First-principles data

| formula | symmetry | case | theory | result |
|---|---|---|---|---|
| Co$_5$Fe | P2/m | (0 0 1) surface, 6.0 Å thick layer | GGA-PBEsol | workfunction 5.15 eV |
| Rh2O3(III)-type In$_2$O$_3$ | - | neutral missing In atom (V$_\text{In}$) (site 1 of 2), supercell size: 40 atoms | r²SCAN | net spin magnetisation per cell 3 μB; maximum local spin moment 0.778 μB |
| CdI2-type PtSe$_2$ | - | -2% biaxial strain in the (0001) plane | GGA-PBE | density of electronic states g(E) within roughly 0.4 eV on either side of the Fermi level 0.253 states/eV per atom |
| IrPtSi$_4$Ti$_2$ | Pm | substitutional Hf impurity at the Ti site (Hf$_\text{Ti}$) (site 1 of 2), with 25% hafnium and +1.5% equibiaxial strain parallel to (100) in the ordered crystal's frame | LAK | density of electronic states g(E) within roughly 0.4 eV on either side of the Fermi level 0.403 states/eV per atom |